Calculated properties

TaMoSe2Te2 (#156), Sb atom occupying a Te lattice site (site 1 of 4), 1 in 12 by rVV10 → lattice constant a 3.547 Å, lattice constant c 27.14 Å, mean distance from the doped site to its 3 nearest neighbours 2.824 Å, change in volume per atom -0.175 %
cubic Laves phase YCo2 (Fd-3m), Ca substituting for Y, 1 in 8 by r²SCAN → lattice constant a 7.182 Å, mean distance from the doped site to its 16 nearest neighbours 3.025 Å, change in volume per atom 0.228 %
FeNb2S6 (C2/m) by r2SCAN+rVV10 → lattice constant a 12.06 Å, lattice constant b 3.296 Å, lattice constant c 9.885 Å, density 4.165 g/cm³, mean distance to the nearest neighbour 2.354 Å, β of the conventional cell 118.2 °
Sn5Te6 (#12) by rVV10 → lattice constant a 7.696 Å, lattice constant b 4.444 Å, lattice constant c 21.89 Å
1T-PtS2 (#164), Pd atom occupying a Pt lattice site, 1 in 9 by r2SCAN+D3(BJ) → lattice constant a 3.550 Å, lattice constant c 5.070 Å, mean distance from the doped site to its 6 nearest neighbours 2.393 Å, change in volume per atom -0.362 %
triclinic CuWO4, Re atom occupying a Cu lattice site, 1 in 4 by r²SCAN (remark: not the ground state) → lattice constant a 4.672 Å, lattice constant b 4.935 Å, lattice constant c 5.775 Å, mean distance from the doped site to its 4 nearest neighbours 2.003 Å, change in volume per atom -0.261 %
SnPtS4 (P-3m1), As substituting for S (site 1 of 4), 1 in 24 by r2SCAN+D3(BJ) → lattice constant a 3.622 Å, lattice constant c 21.40 Å, mean distance from the doped site to its 3 nearest neighbours 2.654 Å, change in volume per atom -1.978 %
Ta2Ge (#62), Al atom occupying a Ge lattice site, 1 in 8 by r²SCAN → lattice constant a 6.823 Å, lattice constant b 3.513 Å, lattice constant c 8.461 Å, mean distance from the doped site to its 9 nearest neighbours 2.712 Å, change in volume per atom 0.226 %
InAl3P4 (#115) by r²SCAN → lattice constant a 3.944 Å, lattice constant c 11.18 Å
SrB2F8 (C2/m), Zn substituting for B, 1 in 8 by r²SCAN → lattice constant a 12.04 Å, lattice constant b 4.953 Å, lattice constant c 4.697 Å, mean distance from the doped site to its 4 nearest neighbours 1.841 Å, change in volume per atom 4.348 %
CaY2O4 (#63), vanadium atom occupying an Y lattice site, 1 in 8 by HSE06 → lattice constant a 3.266 Å, lattice constant b 10.84 Å, lattice constant c 10.77 Å, mean distance from the doped site to its 6 nearest neighbours 2.122 Å, change in volume per atom -3.159 %
InAl7P6As2 (#8), S atom occupying an As lattice site (site 1 of 2), 1 in 4 by r²SCAN → lattice constant a 25.64 Å, lattice constant b 3.926 Å, lattice constant c 6.833 Å, mean distance from the doped site to its 4 nearest neighbours 2.443 Å, change in volume per atom -1.147 %